{"formula": "Ca5Ge3H", "sg": "Fmmm", "case": "Bi substituting for Ge (9-fold site), 1 in 12", "xc": "LDA", "density of states within about 0.4 eV of the Fermi level [states/eV per atom]": 0.445}
{"formula": "Ca2Au4Zn3Ga", "sg": "C222, #21", "case": "Ag incorporated on the Au sublattice (site 3 of 3), 1 in every 12 substituted", "xc": "r2SCAN+rVV10", "remark": "doubtful: the cells may differ in a second way, such as a distortion that only some of them made, so their differences needn't come from the stated change", "density of states within about 0.4 eV of the Fermi level [states/eV per atom]": 0.385}